Task: estimate the r2SCAN+rVV10 result for the Lu4Pd3(107) surface (I4/mmm).
Answer: surface formation energy 1.37 J/m^2

Q: What does r²SCAN give for Al2CuRh (Fm-3m)?
A: The modulus of rigidity is 61 GPa and the elastic modulus (E) is 165 GPa.

Task: estimate the r²SCAN result for a neutral O vacancy in Al(SO4)F (P-1).
Answer: vacancy-induced change in total magnetic moment 0.00 Bohr magnetons

Q: What does r²SCAN give for Al2Re (I4/mmm)?
A: The formation enthalpy is -0.29 eV per atom.

Q: What does LDA give for CuSiTi (P4/nmm)?
A: The bulk modulus K is 172 GPa.

Task: estimate the RPBE result for the AsLi2Rh(111) surface (F-43m).
Answer: RPBE adsorption energy of C 3.30 eV

Task: estimate the r2SCAN+rVV10 result for CdIn2SnN4 (I-42m).
Answer: atomic volume 15.5 Å³ per atom

Q: What does r2SCAN+U give for In3Mn3O12SbTi (P2_13)?
A: The density is 5.88 g/cm^3 and the decomposition energy ΔEd (compound minus competing phases) is 48 meV atom⁻¹.

Q: What does r2SCAN+rVV10 give for HgSrTe2 (P3m1)?
A: The density is 6.14 g/cm^3, the decomposition energy ΔEd (compound minus competing phases) is 148 meV atom⁻¹ and the cohesive energy is 2.88 eV per atom.

Task: estimate the r2SCAN+rVV10 result for K2CaSnSe4 (I-42m).
Answer: total magnetic moment per atom 0.00 Bohr magnetons per atom

Q: What does HSE06 give for In2N4TiZn (Pmn2_1)?
A: The formation enthalpy is -0.43 eV per atom.

Task: estimate the r2SCAN+rVV10 result for the Ba2BeN2O2Si(100) surface (C2).
Answer: semilocal ionisation potential IP = E_vac − EV 1.78 eV and electron affinity (semilocal DFT) -1.56 eV